With PBEsol ΔSCF on r²SCAN+rVV10 geometries, we obtain for a surface Si atom (bonded to 3 N, and to Br of the adsorbate; 0.4 Å above the adsorbate-free surface's top heavy atom) beside reacted HBr (split into Br (on Si) and H (on N)) on clean (10-10) surface of β-Si₃N₄ (surface concentration Γ = 0.76 nm⁻²) (remark: its lab check passed, but had no case like this; other products may be lower) a binding energy Eb of the silicon 2p3/2 level with respect to the vacuum level of the surface without adsorbates (calibrated to one measured line) of 107.87 eV and a Si 2p3/2 core-level shift with respect to the substrate line of 0.60 eV.
With HSE06 ΔSCF on r²SCAN+rVV10 geometries, we obtain for a Si atom (in Cl3Si; bonded to 3 Cl, and to O of the surface) of the adsorbed product of the step O-H* + SiCl4 → O-SiCl3* + HCl on hydroxylated (001) surface of anatase TiO₂ with 4.7 terminal OH groups per nm² (surface concentration Γ = 0.78 nm⁻²) (remark: its lab check passed, but had no case like this; the real surface's full reconstruction is left out; the product may have lower forms) a binding energy Eb of the silicon 2p3/2 level with respect to the vacuum level of the surface without adsorbates (calibrated to one measured line) of 108.86 eV.
Calculations on a Si atom (bonded to 2 H and 2 I) of intact adsorbed SiH2I2 on clean, dimerized Si₀.₅Ge₀.₅(100) with p(2x2) dimer buckling (surface concentration Γ = 0.82 nm⁻²) with PBEsol ΔSCF on r²SCAN+rVV10 geometries (remark: its lab check passed, but had no case like this; one random arrangement of the alloy; at best metastable, as a reacted form is lower; less sure, as electrons probably drifted into a level that the hole pulls down) yield a binding energy Eb of the silicon 2p3/2 level with respect to the vacuum level of the surface without adsorbates (calibrated to one measured line) of 106.64 eV and a Si 2p3/2 core-level shift with respect to the substrate line of 2.35 eV.
With HSE06 ΔSCF on r²SCAN+rVV10 geometries, we obtain for a Si atom (in C3H9OSi; bonded to H, O and C, and to O of the surface) of the adsorbed product of the step O-H* + SiHMe(OEt)2 → O-SiHMe(OEt)* + EtOH on amorphous SiO₂ bearing 4.1 OH groups per square nanometer (surface concentration Γ = 0.69 nm⁻²) (remark: its lab check passed, but had no case like this; one small patch, and a learned potential made the glass; the surface is metastable, as it has a lower form; the product may have lower forms) a binding energy Eb of the silicon 2p3/2 level with respect to the vacuum level of the surface without adsorbates (calibrated to one measured line) of 107.54 eV and a Si 2p3/2 core-level shift with respect to the substrate line of -1.37 eV.
With PBEsol ΔSCF on r²SCAN+rVV10 geometries, we obtain for a Si atom (in SiH2; bonded to 2 H, and to 2 Si and 2 Ti of the surface) of reacted SiH3Cl (split into SiH3 (on Si and Ti) and Cl (on Ti)) on bare C54-TiSi2(001) (coverage 0.64 per nm²) (remark: its lab check passed, but had no case like this; the thin slab distorts; the surface is metastable, as it has a lower form; other products may be lower) an EB(Si 2p3/2) (EF = 0, calibrated to one experimental line) of 100.05 eV and a Si 2p3/2 core-level shift with respect to the substrate line of 0.90 eV.
Calculations on a surface Si atom (bonded to 4 Ni and Si, and to Ga of the adsorbate; 0.2 Å above the adsorbate-free surface's top heavy atom) beside intact adsorbed GaCl3 on clean (010)-oriented NiSi surface (Pnma convention, b shorter than a and c) (surface concentration Γ = 0.89 nm⁻²) with RPBE ΔSCF on r²SCAN+rVV10 geometries (remark: its lab check passed, but had no case like this; the thin slab distorts; the surface is metastable, as it has a lower form; partly dissociated, with a bond stretched by over 18%; at best metastable, as a reacted form is lower) yield an EB(Si 2p3/2) (EF = 0, calibrated to one experimental line) of 99.27 eV and a Si 2p3/2 core-level shift with respect to the substrate line of -0.41 eV.
Calculations on a Si atom (in SiH2; bonded to 2 H, and to 2 O of the surface) of reacted SiH2I2 (split into SiH2 (on O) and 2 × I (on Zn)) on hydroxylated (0001) surface of wurtzite ZnO with 5.6 bridging OH groups per nm² (surface concentration Γ = 0.92 nm⁻²) with r²SCAN ΔSCF on r²SCAN+rVV10 geometries (remark: its lab check passed, but had no case like this; the slab has an unscreened polarization field; the slab's own field lowers the top's lines by roughly 0.2 eV against the substrate's; other products may be lower) yield a binding energy Eb of the silicon 2p3/2 level with respect to the vacuum level of the surface without adsorbates (calibrated to one measured line) of 104.69 eV.
With PBEsol ΔSCF on r²SCAN+rVV10 geometries, we obtain for a Si atom (bonded to N and 3 C) of intact adsorbed SiMe3(NMe2) on bare Cu(100) (coverage 0.99 per nm²) (remark: its lab check passed, but had no case like this; the hole is probably overscreened in this small cell) an EB(Si 2p3/2) (EF = 0, calibrated to one experimental line) of 101.10 eV.
With HSE06 ΔSCF on r²SCAN+rVV10 geometries, we obtain for a surface Si atom (bonded to H and 2 Si, and to Br of the adsorbate; 0.6 Å above the adsorbate-free surface's top heavy atom) beside reacted Br2 (split into 2 × Br (on Si)) on Si(111):H with a single H on every topmost Si atom (surface concentration Γ = 0.87 nm⁻²) (remark: its lab check passed, but had no case like this; other products may be lower) a binding energy Eb of the silicon 2p3/2 level with respect to the vacuum level of the surface without adsorbates (calibrated to one measured line) of 104.98 eV and a Si 2p3/2 core-level shift with respect to the substrate line of 0.92 eV.
With PBEsol ΔSCF on r²SCAN+rVV10 geometries, we obtain for a Si atom (in I3Si; bonded to 3 I, and to O of the surface) of reacted SiI4 (split into I3Si (on Hf and O) and I (on Hf)) on hydroxylated monoclinic HfO2(-111), with 2.3 terminal OH and 2.3 bridging OH per nm² (coverage 0.76 per nm²) (remark: its lab check passed, but had no case like this; other products may be lower) a binding energy Eb of the silicon 2p3/2 level with respect to the vacuum level of the surface without adsorbates (calibrated to one measured line) of 107.64 eV.
Calculations on a Si atom (in SiH3; bonded to 3 H, and to 3 Ti of the surface) of the adsorbed product of the step SiH4 → SiH3* + H* on bare Ti(0001) (coverage 0.84 per nm²) with RPBE ΔSCF on r²SCAN+rVV10 geometries (remark: its lab check passed, but had no case like this; the product may have lower forms) yield an EB(Si 2p3/2) (EF = 0, calibrated to one experimental line) of 99.46 eV.